We ran r²SCAN on ScIn3S6 (scandium indium sulfide) in R3 and found that its largest longitudinal e is 0.16 C/m², its largest longitudinal d is 2.2 pC/N, its largest shear d is 5.1 pC/N, its size of hydrostatic d is 0.8 pC/N, its largest longitudinal g is 13.3 mV m/N and its largest thickness coupling k2 is 0.1 %.
We ran r²SCAN on holmium oxide chloride (HoOCl) in P4/nmm and found that its mean phonon frequency (Ho) is 132 cm-1, its mean phonon frequency (O) is 461 cm-1 and its mean phonon frequency (Cl) is 169 cm-1.
When Mn3Sn2 in Pnma (at 300 K) is calculated with r²SCAN, the frequency below which heat is carried (50%) is 41 cm-1 and the frequency below which heat is carried (90%) is 116 cm-1.
When MnIn3O6 (manganese indium oxide) in R-3 is calculated with HSE, the electronic permittivity is 4.73, the refractive index is 2.18, the birefringence is 0.006, the reflectance below the gap is 0.137 and the electronic polarisability is 16.5 Å³ per formula unit.